## Si₂H₆* → SiH₃SiH₂* + H* on Mo(110) already carrying 7.1 × 10¹⁴ F adatoms/cm², periodic surface cell of 1.12 square nanometres
harmonic transition-state theory on RPBE//rev-vdW-DF2 results
remark: the layer rearranges into a higher form than its reference, and a lower one may exist; an adsorbate has partly split; an adsorbed state may be short-lived; it may split as it lands
log10 of the forward rate constant in s⁻¹ at 200 °C: 11.5
log10 of the forward rate constant in s⁻¹ at 300 °C: 11.9
log10 of the forward rate constant in s⁻¹ at 400 °C: 12.1

## reaction Mo(CO)* → Mo* + CO* on Mo/Si-terminated tetragonal MoSi2(110)
harmonic transition-state theory on r²SCAN+rVV10//rev-vdW-DF2 results
remark: the same calculation in rev-vdW-DF2 missed its lab check on barriers
log10 of the forward rate constant in s⁻¹ at 200 °C: 12.1
log10 of the forward rate constant in s⁻¹ at 300 °C: 12.3
log10 of the forward rate constant in s⁻¹ at 400 °C: 12.3
log10 of the site-normalized backward rate constant in s⁻¹ at unit coverages, 300 °C: 11.8

## surface dissociation step SiF₂CH₃* + * → SiFCH₃* + F* on Si/Ti-terminated Ti₅Si₃(0001)
harmonic transition-state theory on rev-vdW-DF2 results
remark: this method missed its lab check on barriers; the program warned about an electronic state
log10 of the forward rate constant in s⁻¹ at 200 °C: 1.3
log10 of the forward rate constant in s⁻¹ at 300 °C: 3.3
log10 of the forward rate constant in s⁻¹ at 400 °C: 4.7
log10 of the site-normalized backward rate constant in s⁻¹ at unit coverages, 300 °C: -3.0

## reaction Al(EtCp)(CH3)* → Al(EtCp)* + CH3* on Al/Ru-terminated RuAl(110)
harmonic transition-state theory on rev-vdW-DF2 results
remark: this method missed its lab check on barriers; an adsorbate's ring lies on the surface, and has nearly left its metal
log10 of the forward rate constant in s⁻¹ at 200 °C: 6.4
log10 of the forward rate constant in s⁻¹ at 300 °C: 7.3
log10 of the forward rate constant in s⁻¹ at 400 °C: 8.0